Calculated properties

Task: estimate the one-shot HSE06 on r2SCAN+rVV10 orbitals and geometries result for a freestanding (001)-oriented tetragonal ZrO2 (P42/nmc) thin film with a thickness of 8 cation layers (3.6 x 3.6 x 5.2 Å reference cell for hkl, uncovered surfaces) (remark: not checked against measurements; the k-mesh can miss a band edge).
Answer: ionisation energy I (mean of top and bottom faces) 8.37 eV, E_ea averaged over the two sides 3.24 eV and calculated E_gap (counting any surface states) 5.13 eV